According to N12, orthorhombic BeCdO₂ (Pmc2₁, orthorhombic) has a relative energy E_rel (reference: Pmn21 structure) of -23.07 meV atom⁻¹.
According to DFT (r2SCAN), hexagonal Mg₂LaHgP₃ (P6₃/mmc, hexagonal) (uniaxial [11-20] strain of -1.2%) (remark: without LO-TO splitting) has a highest phonon wavenumber at q = 0 (without LO–TO splitting) of 370 cm-1.